We ran B2GP-PLYP-D3(BJ)//ωB97X-D3(BJ) on gaseous C2F (name: fluoroethynyl radical) and found that its IP_ad is 11.19 eV and its EA_ad is 3.22 eV. We ran r2SCAN meta-GGA on Al substituting for Co at the coincidence interface of Si-terminated CoSi2(111) with N-terminated WC-type TaN(0001) (solute on an Co site, 1.4 Å from the interface, 0.86 nm²/solute, 7:12 matched surface cells, rotated 10.9°, TaN strained by -2.2%/-2.2%) (remark: not checked against measurements; an idealized interface, with no sites tried inside the TaN; a lower structure may exist; the clean interface may be only metastable) and found that its solute binding energy relative to a substitutional site in bulk CoSi2, negative if bound is -0.76 eV. When the gas-phase reaction GeF3(OH) → GeF3 + OH is calculated with ωB97M(2)//PBE0-D3(BJ) (remark: not checked against measurements), the enthalpy of bond dissociation at 298 K is 436.9 kJ/mol. When the reaction O-H* + Ru(tmm)(CO)3 → O-Ru(CO)3(tmm·H)* (Ru(tmm)(CO)3 = tricarbonyl(trimethylenemethane)ruthenium) at a full inhibitor layer of (dimethylamino)trimethylsilane (bound by SiMe3(NMe2) + H* → SiC3H9* + C2H7N; 2.8 per nm²), less one molecule per cell, on a-SiO2 slab with 4.1 surface OH per nm² (supercell area 1.45 nm², p_gas = 10 Pa) is calculated with transition-state theory on HSE06-D3(BJ)//r2SCAN+rVV10 (remark: not checked against measurements; one patch of a glass that a learned potential made; the slab has a lower form; with estimated vibrations), the Arrhenius activation energy of the surface reaction starting from the adsorbed state at 250 °C is 1.70 eV, the decadic logarithm of the rate coefficient in s⁻¹ for reaction out of the adsorbed state at 250 °C is -4.4, the log10 of the back-reaction rate constant in s⁻¹ at 250 °C is 2.1 and the log10 of the forward rate per site in s⁻¹ at 250 °C, ignoring the reverse reaction is -12.7. We ran B2GP-PLYP-D3(BJ)//ωB97X-D3(BJ) on the gas-phase dissociation Hf(OMe)4(NCMe) → Hf(OMe)4 + MeCN (NCMe: acetonitrile) (remark: not checked against measurements) and found that its bond cleavage energy at 0 K is 0.32 eV. When vapor-phase W(CF3)Cl5 splitting into neutral WCl5 and CF3 fragments is calculated with PBE0-D3(BJ)//ωB97X-D3(BJ) (remark: not checked against measurements), the bond cleavage energy at 0 K is 0.79 eV. When an O atom (bonded to 3 Al at 1.72 to 1.86 Å; 1.7 Å into the amorphous Al2O3 from the interface) in a stack of Al2O3/cation-terminated In0.5Ga0.5As(001) is calculated with r2SCAN ΔSCF on HSE06 geometries (remark: atoms' shifts narrowly missed their lab check; one small model of the interface; the alloy is an ordered stand-in), the O 1s chemical shift from the average binding energy in the bulk-like region of the amorphous Al2O3 is -1.15 eV. We ran ωB97X-D3(BJ) on the reactant complex of the gas-phase oxidative addition Ir(EtCp) + CH3OH → IrH(CH3O)(EtCp) (triplet multiplicity) and found that its entropy minus the summed entropies of the isolated reactants, all at 1 bar and 298 K is -167.0 J/(mol K), its Hirshfeld fragment charge (first reactant) is -0.22 e and its net spin population on the first reactant fragment is 1.93. When C15 Al2Sc (Fd-3m) ((111) top surface, current in that plane and perpendicular to [10-1], single crystal with fully diffuse surfaces) is calculated with r2SCAN + a Boltzmann size-effect model (remark: not checked against measurements; its bulk resistivity comes from a calculation that missed its lab check), the electrical resistivity at T = 295 K for a square cross-section interconnect line with 5 nm width is 44.0 micro-ohm cm, the electrical resistivity at T = 295 K for a square cross-section interconnect line with 10 nm width is 29.7 micro-ohm cm and the electrical resistivity at T = 295 K for a square cross-section interconnect line with 20 nm width is 22.5 micro-ohm cm. When an added Al atom in a-Na2Si2O5 (averaged over the lowest-energy site in each cell) is calculated with r2SCAN+rVV10 on r2SCAN geometries (remark: not checked against measurements; a learned potential made the glass; charge or spin leaves the guest in some cells; a charge between them is left out, as it didn't stay on the guest), the E(+3/+1) - E_VBM is 3.19 eV. When the oxidative addition reaction Ni(PF3)3 + HI → NiHI(PF3)3 in the gas phase is calculated with ωB97M-V//ωB97X-D3(BJ) (remark: this method missed its lab check on transition metals' reaction enthalpies; the path may end in a higher isomer of the product), the 298 K reaction enthalpy is -72.2 kJ/mol, the ΔG of reaction at 100 °C and 1 bar is -9.6 kJ/mol, the ΔG of reaction at 200 °C and 1 bar is 7.6 kJ/mol, the ΔG of reaction at 300 °C and 1 bar is 24.8 kJ/mol and the ΔG of reaction at 400 °C and 1 bar is 42.0 kJ/mol. When the complex formed by substitutional boron and a manganese interstitial (B(Si)–Mn(i)) in elemental silicon-I (charge +1, spin 5/2, about C3v symmetry, nucleus: Si with 4 Si at 2.35 to 2.36 Å, 4.64 Å from the atom with the most spin, mean of 3 alike) is calculated with PBEsol on HSE06 geometries, the atomic spin population (Voronoi partitioning) is 0.013 electrons.